Simulation summary

| Compound | Space group | Functional | Remark | Result |
|---|---|---|---|---|
| InGeS₃ | P-31m, no. 162 | r²SCAN with spin–orbit coupling | - | intrinsic S at T = 900 K (DOS scattering model) -789 uV/K |
| BaCaMgP₂ | Cmc2₁, no. 36 | r²SCAN with spin–orbit coupling | The undoped crystal's own electrons and holes change the coefficient by 10 μV/K or more up to 10¹⁸ per cm³ at 900 K, and the second set's often at heavier doping and lower temperature too. Those values hang on the gap, and on giving electrons and holes the same relaxation time. r2SCAN usually makes a gap too narrow. HSE06 gives these bands a gap of 1.38 eV | intrinsic S at T = 600 K (DOS scattering model) -520 uV/K; intrinsic S at T = 900 K (DOS scattering model) -395 uV/K |
| cubic BaSnO3 | Pm-3m | r²SCAN with spin–orbit coupling | - | intrinsic S at T = 900 K (DOS scattering model) -810 uV/K |
| BiSiTe₃ | P-31m, no. 162 | r²SCAN with spin–orbit coupling | The undoped crystal's own electrons and holes change the coefficient by 10 μV/K or more up to 10¹⁹ per cm³ at 600 K and up to 10¹⁹ at 900 K, and the second set's often at heavier doping and lower temperature too. Those values, of which some even have their sign reversed, hang on the gap, and on giving electrons and holes the same relaxation time. r2SCAN usually makes a gap too narrow. HSE06 gives these bands a gap of 0.34 eV | intrinsic S at room temperature (DOS scattering model) -352 uV/K; intrinsic S at T = 600 K (DOS scattering model) -218 uV/K; intrinsic S at T = 900 K (DOS scattering model) -152 uV/K |